Simulation summary

Formula & Space group & System & Functional & Remark & Specific surface energy [J/m²] \\
\hline
(110)-oriented cadmium cyanamide surface & I$\bar{4}$2d & 3.4 Å film & DFT-LDA & doubtful: it includes the strain energy of another functional's geometry & 0.36 \\